r2SCAN+rVV10 predicts that the tetragonal (P42/nmc) phase of HfO2 doped with Er on 6.25% of cation sites, with 1.56% of the O sites vacant for charge compensation (clamped to the polar phase's (111) plane at 0% biaxial strain, in its own lowest orientation, one quasi-random Hf30Er2O63 cell) (remark: the tetragonal cell is distorted, and is tetragonal only on average) has a mean Born effective charge of Er of 3.96 e, a mean Born effective charge of Hf of 5.21 e and a mean Born effective charge of O of -2.61 e.